First-principles data

| formula | space group | system | functional | shear modulus [GPa] | Young's modulus [GPa] | experimental value |
|---|---|---|---|---|---|---|
| KBa2Ta3O10 | Amm2 | - | r²SCAN+rVV10 | 50 | 129 | - |
| Dy2PtAu3In2 | P-4m2 | - | DFT (PBE) | 16.1 | 46 | - |
| MnRh2Zn | Fm-3m | - | DFT (r2SCAN) | 83.3 | 218 | - |
| LiLa(CN2)2 | P2_1/m | - | DFT (r2SCAN) | 27.9 | 75 | - |
| BaRuZnSb2 | P4/nmm | - | DFT (r2SCAN) | 18 | 49 | - |
| VRuP | Pnma | - | DFT (r2SCAN) | 124 | 312 | - |
| perovskite RbMnF3 | Pm-3m | - | r²SCAN+U | 34 | 87 | shear modulus = 34.1 GPa (cubic perovskite, 295 K, Hill average of single-crystal elastic constants, ultrasonic pulse) |
| BiPd2O4 | I4_1/a | - | r²SCAN+rVV10 | 50 | 136 | - |
| CoZnGe | P4/nmm | - | DFT (r2SCAN) | 60 | 156 | - |
| Co2Ni4B3 | I4/mcm | - | DFT (r2SCAN) | 124.2 | 324 | - |
| EuIr4B4 | P4_2/n | - | DFT (PBE) | 76.4 | 206 | - |
| BaIr2Ge2 | I4/mmm | no spin | DFT (r2SCAN) | 50 | 124 | - |
| RuPdAl2 | Fm-3m | - | DFT (r2SCAN) | 96 | 247 | - |
| UBO4 | I4_1/amd | - | r²SCAN+U | 85 | 228 | - |
| ScZrBe4 | F-43m | - | DFT (r2SCAN) | 53 | 135 | - |
| Mg3Ge2O5(OH)4 | P31m | - | r²SCAN+rVV10 | 27 | 72 | - |